{"compound": "CaF₂", "space_group": "P4₂/mnm", "system": "biaxially strained by +2.4% in the (001) plane", "method": "GW (G₀W₀@PBEsol)", "theoretical band gap [eV]": 10.27, "experimental value": "unstrained CaF2 (Fm-3m): band gap 11.8 eV"}
{"compound": "Sn₂AuNi", "space_group": "P3̄m1", "method": "PBE", "density of states within about 0.2 eV of the Fermi level [states/eV per atom]": 0.473, "mean Fermi velocity [10⁵ m/s]": 7.125}
{"compound": "CaPbF4", "space_group": "R-3m", "system": "+1% biaxial strain in the (0001) plane", "method": "PBEsol", "volume [Å³ per atom]": 15.3}
{"compound": "GeSi7", "space_group": "P-4m2", "system": "-3% biaxial strain in the (001) plane", "method": "PBE", "volume [Å³ per atom]": 20.1}
{"compound": "Si₂As₂O", "space_group": "Cmc2₁", "system": "-2.25% biaxial strain parallel to (100), zero out-of-plane strain", "method": "PET-OMat-S (machine-learned potential)", "energy relative to the unstrained cell [meV/atom]": 3.396, "mean in-plane stress, positive in tension [GPa]": -1.294}
{"compound": "TiTaNbC3", "space_group": "P-3m1", "system": "at 2 GPa", "method": "LDA", "density of states within about 0.4 eV of the Fermi level [states/eV per atom]": 0.312}
{"compound": "TiNaKF₆", "space_group": "F4̄3m", "method": "PET-MAD-S 1.6 (machine-learned potential)", "shear modulus (Hill average) [GPa]": 18.83, "Young's modulus (Hill average) [GPa]": 48.50, "elastic constant C11 [GPa]": 81.23, "elastic constant C12 [GPa]": 16.52, "elastic constant C44 [GPa]": 12.90}
{"compound": "α-GaN", "system": "+1.5% biaxial strain parallel to (0001), zero out-of-plane strain", "method": "r²SCAN+D3(BJ)-ATM", "static permittivity": 10.3, "experimental value": "unstrained GaN (wurtzite, P63mc): static permittivity 8.9 (298 K)"}
{"compound": "RhRu₅", "space_group": "P6̄m2", "method": "PBEsol", "density [g/cm³]": 12.62, "mean distance to the nearest neighbour [Å]": 2.618, "lattice constant a [Å]": 2.692, "lattice constant c [Å]": 12.76, "mean distance from the Rh site to its 12 nearest neighbours [Å]": 2.679}
{"compound": "Ti2CO2", "space_group": "I-4m2", "method": "PBE+D3(BJ)", "remark": "doubtful", "static permittivity": 19.3}
{"compound": "Gd₅Ge₂Si", "space_group": "Cmcm", "method": "PBE+U", "lattice constant a [Å]": 14.99, "lattice constant b [Å]": 8.691, "lattice constant c [Å]": 6.443}
{"compound": "PtRu₂", "space_group": "P3̄m1", "method": "r2SCAN", "density of states within about 0.2 eV of the Fermi level [states/eV per atom]": 1.060}